Q: What does r2SCAN+rVV10 on rev-vdW-DF2 geometries give for an ordered monolayer of the sulfonic acid C18H38O3S (R-SO3H → RSO3* + H*, R = octadecyl, H* on a surface anion) on pristine (110) surface of rutile TiO2 (remark: this kind of calculation missed its lab check; sensitive to the slab's thickness; at one density or more, not every molecule is bonded to the surface; at one density or more, protons moved, so the layer isn't quite the equation's product)?
A: The packing density with the lowest energy per molecule (out of 2.61, 3.49 and 5.23) is 2.61 molecules/nm².

Q: What does HSE06 on r2SCAN geometries give for 3C-SiC (F-43m) containing 1.5×10²¹ cm⁻³ of substitutional Se_C (3.12% of the C sublattice) (periodic array of neutral dopants, at the undoped r2SCAN lattice, no spin-orbit coupling) (remark: not checked against measurements)?
A: The Fermi level above the conduction band edge (undoped host with as many electrons in jellium) is 1.010 eV.

Q: What does r2SCAN give for an O atom (bonded to 1 In and 3 Zn at 1.97 to 2.21 Å) in In-Zn-O in the amorphous phase (In:Zn at. ratio 1:2) (defect-free, quenched sample 7) (remark: such values missed their lab check; a learned potential made the glass)?
A: The quadrupole coupling C_Q of ¹⁷O is 1.91 MHz and the field-gradient asymmetry η is 0.16.

Q: What does HSE06 + one-dimensional multiphonon theory give for a N_O-N_O pair in monoclinic HfO2 in P2_1/c, monoclinic (on the O site with 3 Hf neighbours at a mean 2.08 Å and the O site with 3 Hf neighbours at a mean 2.08 Å, net spin 1 μB at charge +3 and 2 μB at charge +2, in a metastable form at charge +2) (remark: it has rearranged away from the named sites; other routes probably dominate; such values missed their lab check badly, and real capture can be far faster)?
A: The direct multiphonon capture cross-section at 300 K (electron capture at charge +3) is 3.4e-23 cm², the direct multiphonon capture cross-section at 150 K (electron capture at charge +3) is 4.4e-24 cm², the direct multiphonon capture cross-section at 450 K (electron capture at charge +3) is 3.9e-22 cm², the direct multiphonon capture coefficient at 300 K (electron capture at charge +3) is 3.2e-16 cm³/s and the activation energy of the capture cross-section near 300 K (electron capture at charge +3) is 0.13 eV.

Task: estimate the rev-vdW-DF2 result for an ordered monolayer of the thiol C11H25NS (R-SH → RS* + H*, R = 11-aminoundecyl, H* on a surface anion) on pristine (110) surface of rutile SnO2 (3.11 molecules per nm², 2 per cell) (remark: this kind of calculation missed its lab check; sensitive to the slab's thickness).
Answer: monolayer thickness (from the uncoated surface's top atom to the molecules', not counting H) 10.0 Å

Task: estimate the r2SCAN result for extra H atom at an interstitial site near the amorphous ZrO2/amorphous Al2O3 interface (4.7 Å into the amorphous Al2O3 from interface 2, bonded to 1 O at charge +1, bonded to 2 Al at charge -1) (remark: one site in one model; its depth differs with its charge; the same calculation in HSE06 missed its lab check).
Answer: transition level above valence band of amorphous ZrO2 (+1/-1) 3.08 eV

Q: What does PBEsol + Kubo-Greenwood give for random substitution of aluminum by cobalt in Al in Fm-3m, cubic (2.9 per 100 lattice sites, begun with parallel moments, atoms at rest, averaged over directions)?
A: The residual resistivity of one spin channel alone (spin parallel to the starting moments) is 19 μΩ cm and the residual resistivity of one spin channel alone (spin antiparallel to the starting moments) is 19 μΩ cm.

Task: estimate the RPBE on r2SCAN geometries result for the point defect La_Mo in MoC in P-6m2, hexagonal (rich limits set by the pure elements or spontaneous vacancies, ignoring other compounds) (remark: not checked against measurements).
Answer: solution energy (Mo-rich, La from bulk La) 5.91 eV and solution energy (C-rich, La from bulk La) 5.55 eV

Task: estimate the BEEF-vdW on rescaled rev-vdW-DF2 geometries result for an interstitial P atom beneath the Al3Ti(110) surface with Al termination (1.4 P atoms/nm², most stable site 2.15 to 5 Å deep) (remark: the same calculation in rev-vdW-DF2 missed its lab check on pure metals; metastable, as a structure with a displaced host atom lies over 1 eV lower).
Answer: absorption energy (P taken from gaseous PH3 minus 3/2 H2, negative if exothermic) 1.20 eV and energy relative to P on the surface 2.15 eV

Q: What does HSE06 give for a Cl_C-Vac_Si pair in 4H-SiC (in its lowest form at each charge) (remark: the spin is unsure; its two charges lie on unlike sites or axes; not checked against measurements)?
A: The transition level above the valence band top at a hydrostatic volume change of -1.5% (+1/0) is 1.534 eV, the transition level above the valence band top at a hydrostatic volume change of +1.5% (+1/0) is 1.525 eV, the transition level above the valence band top at -2% biaxial strain in the (001) plane (+1/0) is 1.384 eV, the transition level above the valence band top at +2% biaxial strain in the (001) plane (+1/0) is 1.470 eV, the transition level above the valence band top at -1% strain under uniaxial stress along [100] in the most favourable orientation (+1/0) is 1.443 eV and the transition level above the valence band top at +1% strain under uniaxial stress along [100] in the most favourable orientation (+1/0) is 1.497 eV.

Task: estimate the r2SCAN-D4/SMD//B3LYP-D4 result for the aqueous oxidation of the Si-Si bond of Si(SiH3)F2-SiH3 (a cluster model of silicon) by HO2⁻ (1 further explicit water, etchant at 1 mol/L, multistep oxidation) (remark: this method missed its lab check; with so few waters the separated reactants lie too high, so the etchant seems too reactive).
Answer: Gibbs energy of the fourth transition state relative to the separated reactants (2 Si-O bonds form, Si-Si breaks, O-O breaks and H transfer, 25 °C) -69.8 kJ/mol and Gibbs energy of the product complex relative to the separated reactants (25 °C) -600.8 kJ/mol

Q: What does r2SCAN give for a Zn atom (neighbours O at 2.02, 2.05, 2.07, 2.11 and 2.42 Å; H at 1.85 Å; nearest metal Ga at 2.82 Å; 1.85 Å from the defect) at interstitial H (charge -1; as H on metal; nearest metals Zn at 1.9 Å, Ga at 2.0 Å, In at 2.1 Å, In at 3.1 Å and In at 3.1 Å) in amorphous In-Ga-Zn-O (In:Ga:Zn = 10:1:1) (remark: not checked against measurements; a learned potential made the glass; usually not the lowest form at this charge; without the cell's charged background, about 0.2 eV higher per unit of positive charge; with the core hole its sign may differ)?
A: The initial-state Zn 1s binding-energy shift (relative to its element's mean in the defect-free film) is 0.45 eV and the initial-state Zn 1s binding-energy shift (relative to the same atom without the defect) is 0.32 eV.

Task: estimate the PBEsol result for boundary diffusion of Y in hcp Ru along the (10-12)[1-210] symmetric tilt boundary (remark: the same calculation in r2SCAN missed its lab check).
Answer: energy of the substitutional Y above the most stable state of Y there 0.00 eV and energy of the pair of substitutional Y and a vacancy on Ru sites above the most stable state of Y there 1.03 eV

Task: estimate the HSE06 on r2SCAN+rVV10 geometries result for Hf0.5Zr0.5O2 with the monoclinic P21/c structure, Sc acceptors on 12.5% of the cation sublattice, O-site vacancies (3.12%) providing charge compensation (clamped to the polar phase's (001) plane at -2% biaxial strain, in its own lowest orientation, one quasi-random Hf14Zr14Sc4O62 cell) (remark: not checked against measurements; the polar phase is strongly distorted).
Answer: energy relative to the polar Pca21 film -35.1 meV per formula unit

Task: estimate the HSE06 result for F substitutional at the Te site of freestanding single-layer GaTe (remark: such sites, shapes and spins missed their lab check).
Answer: net spin moment (charge +1) 0.0 μB, distance from the F atom to its nearest neighbour, Ga (charge +1) 2.04 Å, Bader charge of the F atom (charge +1) -0.81 e, net spin moment (charge 0) 1 μB, distance from the F atom to its nearest neighbour, Ga (charge 0) 2.00 Å and Bader charge of the F atom (charge 0) -0.83 e

Q: What does r2SCAN give for an In atom (bonded to 5 O; 3.99 Å from the defect) at an O vacancy (charge +2; the missing O was bonded to 3 Ga; nearest metals Ga at 2.4 Å, Ga at 2.8 Å, Ga at 2.9 Å, Ga at 3.2 Å and Ga at 3.3 Å) in amorphous In-Ga-Zn-O (In:Ga:Zn = 1:4:1) (remark: such values missed their lab check, which had only other elements; a learned potential made the glass; includes a lasting rearrangement of the glass)?
A: The quadrupole coupling C_Q of ¹¹⁵In is 105 MHz and the field-gradient asymmetry η is 0.41.

Task: estimate the HISS result for one F atom replacing one O atom in a-InGaZnO4 cooled at a rate of 270 K ps⁻¹ (mean over sites) (remark: a learned potential made the glass; not checked against measurements; the sites that gave a value needn't be typical).
Answer: Fermi level, counted upwards from the conduction band minimum, at which the ion takes two electrons and parts into a neutral O vacancy and a distant ion (charge +1) 0.27 eV

Task: estimate the RPBE//rev-vdW-DF2 result for the reaction Hf(CH3O)(MeCp)2(NH)* → Hf(CH3OH)(MeCp)2N* on Hf/N-terminated HfN(100) (remark: this method puts whole depositions too far uphill).
Answer: reaction energy (each species adsorbed separately) 1.71 eV

Q: What does DD-RSH-CAM give for the point defect Ta_In in In3AlAs4 in P-43m, cubic (an ordered alloy)?
A: The emission width at 300 K (electron capture at charge +2) is 0.19 eV.

Task: estimate the rev-vdW-DF2 with HSE06 band edges result for the point defect Ba_Zr in zircon (ZrSiO4) (with the pure elements as reservoirs) (remark: not checked against measurements).
Answer: formation energy with Fermi level in mid gap 6.38 eV and most stable charge with Fermi level in mid gap -2 e

Q: What does harmonic transition-state theory on optB88-vdW//rev-vdW-DF2 give for the reaction Cu(acac)2* → Cu(acac)* + acac* on Al-terminated θ-CuAl2(001) precovered with 5.5 C2H5 per nm² (1.83 nm² cell, acac: acetylacetonate) (remark: the same calculation in rev-vdW-DF2 missed its lab check on clean surfaces' barriers; the surface itself rearranges; the layer rearranges into a higher form than its reference, and a lower one may exist; an adsorbed state may be short-lived; it may split as it lands; may be too fast, as any rise to the separated fragments isn't counted)?
A: The log10 of the forward rate constant in s⁻¹ (200 °C) is 13.0, the log10 of the forward rate constant in s⁻¹ (300 °C) is 13.1 and the log10 of the forward rate constant in s⁻¹ (400 °C) is 13.1.

Task: estimate the HISS result for extra F atom at an interstitial site near the amorphous HfO2/amorphous InGaZn4O7 interface (0.4 Å into the amorphous InGaZn4O7 from interface 2, bonded to 2 Hf at charge +1, bonded to 1 Hf at charge -1, Fermi level at the VBM of amorphous InGaZn4O7, against F2 molecules) (remark: one site in one model; includes a wider rearrangement of the stack; the defect moves or rebonds away from this site; not checked against measurements).
Answer: formation energy (charge +1) -3.66 eV

Task: estimate the r2SCAN on HSE06 geometries result for a Sc_Al-Vac_Al pair in wurtzite AlN in P6_3mc, hexagonal (charge -1, spin 1, about Cs symmetry, nucleus: Al with 4 N at 1.87 to 1.89 Å, 1.87 Å from the atom with the most spin, mean of 2 alike).
Answer: quadrupole coupling eQVzz/h of ²⁷Al 2.94 MHz and net spin on the atom (in its Voronoi cell) -0.003 electrons

Q: What does r2SCAN on HSE06 geometries give for a C_O-Cl_O pair in monoclinic ZrO2 in P2_1/c, monoclinic (charge 0, spin 1/2, on the O site with 4 Zr at a mean 2.21 Å and the O site with 3 Zr at a mean 2.09 Å, about C1 symmetry, nucleus: Zr with 5 O at 2.06 to 2.26 Å, 1 C at 2.31 Å and 1 Cl at 2.43 Å, 2.31 Å from the atom with the most spin) (remark: this charge is never the stable one)?
A: The quadrupole coupling eQVzz/h of ⁹¹Zr is -24.2 MHz and the net spin on the atom (in its Voronoi cell) is 0.036 electrons.

Task: estimate the PBEsol result for the point defect Ni_Fe in bcc Fe in Im-3m, cubic.
Answer: local moment on the solute 0.9 μB and change in the total moment from the defect 0.0 μB

Task: estimate the rev-vdW-DF2 result for the bond-breaking step HCOOH* → HCO* + OH* on Rh(111) with a pre-adsorbed (Cp) layer of 1.9 nm⁻² (1.57 nm² cell) (remark: not checked against measurements; an adsorbed state may be short-lived).
Answer: reaction energy (each species adsorbed separately) -0.17 eV

Task: estimate the PBEsol on HSE06 geometries result for the point defect Re_Mg in rock-salt MgO (charge +1, spin 1, about D4h symmetry, nucleus: Re with 6 O at 2.06 to 2.13 Å, part of the defect and with the most spin) (remark: transition-metal guests' couplings missed their lab check; the orbital term is left out, and may be large).
Answer: axial ¹⁸⁷Re hyperfine coupling b (A∥ = a + 2b) 115 MHz

Q: What does ωB97M-V/SMD//B3LYP-D4 with 12 explicit outer waters give for aqueous [Ga(C2H3N3)2(OH)(H2O)3]²⁺ (octahedral, singlet, ligand bound by 2 ring N, protonated at ring N ×2; ligand, in any protonation state: 1,2,4-triazole)?
A: The total intrinsic atomic orbital charge on the outer waters is 0.44 e.

Task: estimate the HSE06 result for an Al_Si-Ga_Si pair in diamond cubic Si (net spin 0 μB at charge 0 and 1 μB at charge -1) (remark: such values missed their lab check).
Answer: relaxation energy (charge 0, from the geometry of charge -1) 0.21 eV, Huang Rhys factor (charge 0, from the geometry of charge -1) 11, effective phonon energy (charge 0, along the 0/-1 configuration coordinate) 19 meV, relaxation energy (charge -1, from the geometry of charge 0) 0.32 eV, Huang Rhys factor (charge -1, from the geometry of charge 0) 11 and effective phonon energy (charge -1, along the 0/-1 configuration coordinate) 29 meV

Q: What does transition-state theory on ωB97M-V//r2SCAN+rVV10 with a CCSD(T) cluster correction give for the reaction N-SiH2Cl* + NH3 + NH3 → N-SiH2(NH2)* + NH3·HCl (co-reactant's ligand exchange; following N-H* + SiH2Cl2 → N-SiH2Cl* + HCl; the grafted Si is bonded to one NH of the surface) on β-Si3N4(0001) with 6.0 NH2 and 6.0 NH per nm² (1.50 nm² cell) (remark: r2SCAN+rVV10 missed its lab check on barriers; the products lie above the transition state; this method's largest rise lies between other states)?
A: The log10 of the rate constant of crossing the barrier in s⁻¹ (from the adsorbed state, 100 °C) is 7.1, the log10 of the rate constant of crossing the barrier in s⁻¹ (from the adsorbed state, 200 °C) is 8.2, the log10 of the rate constant of crossing the barrier in s⁻¹ (from the adsorbed state, 300 °C) is 8.9 and the log10 of the rate constant of crossing the barrier in s⁻¹ (from the adsorbed state, 400 °C) is 9.3.

Task: estimate the r2SCAN result for Ir interstitial in a-Na2Si2O5 (mean over cells' lowest sites) (remark: not checked against measurements; a learned potential made the glass).
Answer: transition level above valence band (+3/+2) 0.56 eV, transition level above valence band (+2/+1) 2.18 eV, transition level above valence band (+1/0) 2.46 eV and transition level above valence band (0/-1) 3.02 eV

Task: estimate the HSE06 result for interstitial C close to the interfaces between SiO2 and both polar basal faces of 4H-SiC (model 3) (4.9 Å into the amorphous SiO2 from interface 1, the Si face, (0001), of 4H-SiC against SiO2, bonded to 1 O + 1 Si at charge +2, bonded to 1 O + 2 Si at charge -1) (remark: one site in one model; a metastable level; includes a wider rearrangement of the stack; the defect moves or rebonds away from this site; not converged with the cell's size; its depth differs with its charge; this method missed its lab check; includes rebonding).
Answer: vertical level above valence band of 4H-SiC (charge +2 to +1) 2.71 eV, relaxation energy after the vertical transition (charge +2 to +1) 2.13 eV and mass-weighted displacement ΔQ between the charge states (+2/+1) 21.7 amu^½ Å